DFT results

NbMoSe2Te2 (P-6m2), Bi substituting for Te, 1 in 8 by LDA → mean density of states in a window of roughly ±0.4 eV centred on E<sub>F</sub> 0.422 states/eV per atom
TiPt<sub>3</sub>Si<sub>4</sub> (Pm), point defect Ga<sub>Si</sub> (site 1 of 4), 1 in every 16 substituted by r²SCAN → mean density of states in a window of roughly ±0.4 eV centred on E<sub>F</sub> 0.430 states/eV per atom
HfZrSeTe<sub>3</sub> (P3m1), point defect Sb<sub>Te</sub> (site 2 of 6), 1 in every 18 substituted by PBE+D3(BJ) → mean density of states in a window of roughly ±0.4 eV centred on E<sub>F</sub> 0.328 states/eV per atom
(100)-oriented PtNiGe<sub>2</sub> surface (Pmn2<sub>1</sub>), film thickness 7.2 Å by PBEsol → mean density of states in a window of roughly ±0.4 eV centred on E<sub>F</sub> 0.505 states/eV per atom
Mo<sub>2</sub>RuCo (P4/mmm) by r²SCAN → mean density of states in a window of roughly ±0.4 eV centred on E<sub>F</sub> 0.873 states/eV per atom
NbWSe<sub>3</sub>Te (P3m1), point defect Bi<sub>Te</sub>, x_Bi = 25% by r²SCAN → mean density of states in a window of roughly ±0.4 eV centred on E<sub>F</sub> 0.341 states/eV per atom
RuRhAl<sub>2</sub> (P4/mmm) by PBEsol → mean density of states in a window of roughly ±0.4 eV centred on E<sub>F</sub> 0.414 states/eV per atom
WMoCuAl<sub>5</sub> (P4/mmm), point defect Cu<sub>Al</sub><sup>0</sup> (next to 8 Al and 4 W), 32-atom host supercell by r²SCAN (remark: doubtful) → mean density of states in a window of roughly ±0.4 eV centred on E<sub>F</sub> 0.242 states/eV per atom
Ta<sub>2</sub>NbWO<sub>6</sub> (Cm) by PBEsol → mean density of states in a window of roughly ±0.4 eV centred on E<sub>F</sub> 0.280 states/eV per atom, formation energy referenced to the Cm phases of TaNbO<sub>3</sub> and TaWO<sub>3</sub> -0.746 meV atom⁻¹
Ir3Pt (Cmmm), Au substituting for Pt, 1 in 8 by vdW-DF-cx → mean density of states in a window of roughly ±0.4 eV centred on E<sub>F</sub> 1.235 states/eV per atom
PdAs2 (Pa-3), Au substituting for Pd, 1 in 8 by r²SCAN → mean density of states in a window of roughly ±0.4 eV centred on E<sub>F</sub> 0.241 states/eV per atom
Fe<sub>2</sub>Co<sub>3</sub>Ni<sub>3</sub> (P4mm) by revPBE → mean density of states in a window of roughly ±0.4 eV centred on E<sub>F</sub> 0.873 states/eV per atom, spin polarisation of the electronic states near the Fermi level -46.15 %, maximum local spin moment 2.742 Bohr magnetons
Au2CuSn3 (P-3m1) by PBE → mean density of states in a window of roughly ±0.4 eV centred on E<sub>F</sub> 0.362 states/eV per atom
Ba<sub>2</sub>PdO<sub>3</sub> (Immm), point defect F<sub>O</sub> (next to 1 Pd), 1 in every 15 substituted by LDA → mean density of states in a window of roughly ±0.4 eV centred on E<sub>F</sub> 0.170 states/eV per atom
epsilon-Ti2N (P42/mnm), neutral H interstitial, 24-atom cell by PBE → mean density of states in a window of roughly ±0.4 eV centred on E<sub>F</sub> 0.493 states/eV per atom
TaNb<sub>2</sub>N<sub>3</sub> (Amm2), point defect W<sub>Ta</sub>, x_W = 20% by PW91 → mean density of states in a window of roughly ±0.4 eV centred on E<sub>F</sub> 0.090 states/eV per atom
half-Heusler NiMnSb (F-43m), point defect Pb<sub>Sb</sub>, 1 in every 8 substituted by PBEsol → mean density of states in a window of roughly ±0.4 eV centred on E<sub>F</sub> 0.306 states/eV per atom, spin polarisation of the electronic states near the Fermi level 66.16 %, total spin moment per cell 31 Bohr magnetons, maximum local spin moment 3.599 Bohr magnetons
Zr<sub>3</sub>Cu<sub>2</sub>Zn (Fd-3m) by LDA → mean density of states in a window of roughly ±0.4 eV centred on E<sub>F</sub> 1.004 states/eV per atom
pyrite-type PtBi<sub>2</sub> (Pa-3) by LDA → mean density of states in a window of roughly ±0.4 eV centred on E<sub>F</sub> 0.361 states/eV per atom
BaAl<sub>2</sub>P<sub>2</sub> (P6<sub>3</sub>/mmc), point defect Se<sub>P</sub>, 1 in every 12 substituted by LDA (remark: doubtful) → mean density of states in a window of roughly ±0.4 eV centred on E<sub>F</sub> 0.141 states/eV per atom
NbSiC<sub>2</sub> (P6<sub>3</sub>mc) by PBE+SOC → mean density of states in a window of roughly ±0.4 eV centred on E<sub>F</sub> 0.410 states/eV per atom
Ta<sub>2</sub>NbC<sub>2</sub>Si (I4mm) by PBE → mean density of states in a window of roughly ±0.4 eV centred on E<sub>F</sub> 0.331 states/eV per atom
BaSn<sub>5</sub> (P6/mmm), point defect Sr<sub>Ba</sub>, x_Sr = 25% by r2SCAN+D3(BJ) (remark: doubtful) → mean density of states in a window of roughly ±0.4 eV centred on E<sub>F</sub> 0.467 states/eV per atom
Ta2AsP (Amm2) by PBE → mean density of states in a window of roughly ±0.4 eV centred on E<sub>F</sub> 0.335 states/eV per atom
Nb<sub>3</sub>B<sub>2</sub> (P4/mbm), point defect Ta<sub>Nb</sub> (6-fold site), 1 in every 18 substituted by PBEsol → mean density of states in a window of roughly ±0.4 eV centred on E<sub>F</sub> 0.322 states/eV per atom
HfZrTi2Si3Ge (Pm) by r²SCAN → mean density of states in a window of roughly ±0.4 eV centred on E<sub>F</sub> 0.341 states/eV per atom, formation energy referenced to the Pm phases of HfTi<sub>3</sub>Si<sub>3</sub>Ge and HfZr<sub>3</sub>Si<sub>3</sub>Ge 17.12 meV atom⁻¹
Ti<sub>4</sub>Al<sub>2</sub>CN (P-3m1), point defect Sn<sub>Al</sub>, 1 in every 8 substituted by PBEsol → mean density of states in a window of roughly ±0.4 eV centred on E<sub>F</sub> 0.424 states/eV per atom
LiAu<sub>3</sub> (Fmmm) by WC → mean density of states in a window of roughly ±0.4 eV centred on E<sub>F</sub> 0.225 states/eV per atom
Pd<sub>3</sub>Mg<sub>3</sub>Sn<sub>2</sub> (Pmm2), point defect Al<sub>Sn</sub> (site 2 of 2), x_Al = 25% by PBEsol → mean density of states in a window of roughly ±0.4 eV centred on E<sub>F</sub> 0.316 states/eV per atom
ordered Sn<sub>0.5</sub>Ge<sub>0.5</sub> (F-43m), point defect Al<sub>Sn</sub>, x_Al = 25% by PBE → mean density of states in a window of roughly ±0.4 eV centred on E<sub>F</sub> 0.299 states/eV per atom
simple cubic Ge (Pm-3m), point defect B<sub>i</sub><sup>0</sup>, 32-atom host supercell by PBE → mean density of states in a window of roughly ±0.4 eV centred on E<sub>F</sub> 0.441 states/eV per atom
KFe2S3 (Cmcm) by r2SCAN+rVV10 (remark: doubtful) → mean density of states in a window of roughly ±0.4 eV centred on E<sub>F</sub> 0.560 states/eV per atom